Task: estimate the PBEsol result for Ta substituting for Nb in ferroelectric LiNbO3 (space group R3c) (1 in 8).
Answer: a-axis lattice constant 5.134 Å, lattice parameter c 13.81 Å, ⟨d⟩ from the doped site to its 6 NNs 1.995 Å and change in average atomic volume 0.014 %